Calculated properties

Compound  Symmetry  Case  Functional  Remark  Result
AuScBaS$_{3}$  Cmcm, #63  (1 1 0)-oriented surface, 11.3 Å thin film  HSE  doubtful: it includes the strain energy of another functional's geometry  E$_{surf}$ 0.38 J m⁻²
Ir2Ni  -  (001) film, about 12 Å thick ({110} on the underlying cubic axes), with Pd for the outermost Ir  GGA-PBEsol  -  electronic density of states near the Fermi level (within about 0.2 eV) 1.350 states/eV per atom
Zr$_{3}$YN$_{4}$  Cmmm, #65  -  r²SCAN+SOC  -  electronic density of states near the Fermi level (within about 0.4 eV) 0.278 states/eV per atom
SbSeCl  R-3m  sheet, 5 layers  rVV10  doubtful  electron affinity χ 5.75 eV
Cd$_{2}$CaSrP$_{3}$  Cm, #8  -  PET-OMAD-S (machine-learned potential)  -  polycrystalline transverse sound velocity 2.718 km s⁻¹; elastic-constant Debye temperature T$_{D}$ 317.6 K
ZrCu$_{2}$Cs$_{2}$Te$_{4}$  C222, #21  Hf on the Zr site, sublattice concentration 1/4  HSE  -  calculated widest gap in the density of states around E$_{F}$ 2.027 eV; calculated E$_{LUMO}$ − E$_{HOMO}$ 2.027 eV
Ga$_{2}$In$_{2}$Se$_{3}$Te  Pm, #6  -  PBEsol+D3(BJ)  doubtful: it includes the strain energy of another functional's geometry  formation energy -0.36 eV/atom
clinopyroxene ZnCaGe$_{2}$O$_{6}$  C2/c, #15  (0 0 1)-oriented surface, 5.2 Å thin film  HSE  -  valence band maximum below the vacuum level 7.46 eV
CoCaF$_{4}$  I4$_{1}$/a, #88  (0 0 1)-oriented surface, 8.2 Å thin film  PBEsol+DMFT  -  maximum long-time d-shell magnetic moment in the paramagnetic phase 2.935 μ_B; largest instantaneous d-shell magnetic moment 2.947 μ_B
tin dioxide  P$\bar{3}$m1, #164  -  r²SCAN+D3(BJ)  doubtful  directionally averaged hole effective mass (harmonic mean) 2.803 m_0
Ag14GaSn  Amm2  neutral Ag interstitial, 32-atom cell, from the pure elements  r²SCAN  -  defect formation enthalpy ΔH$_{f}$ 1.79 eV
YAuSi  P63/mmc  Sn substituting for Si, 1 in 8  HSE  -  electronic density of states near the Fermi level (within about 0.4 eV) 0.338 states/eV per atom
Nb3Al2  P4/mbm  (100) surface, 7.0 Å film  GGA-PBEsol  -  work function Φ 4.25 eV
Al$_{2}$AgMn  P4/mmm, #123  -  GGA-PBEsol  without LO-TO splitting  highest Γ-point phonon frequency 327 1/cm
Sr2SnO4  P42/ncm  W substituting for Sn, 1 in 4  optB88-vdW  -  M$_{tot}$ per cell 1.938 μ_B; maximum local spin moment 1.334 μ_B
Ga$_{4}$Zn$_{3}$PtLa$_{2}$  P$\bar{4}$m2, #115  neutral Pt-site vacancy, 40 atoms/cell  optPBE-vdW  -  electronic density of states near the Fermi level (within about 0.4 eV) 0.463 states/eV per atom